1. hexagonal OZr (10-10) surface in P-62m, 7.6 Å film: DFT-r2SCAN work function 3.54 eV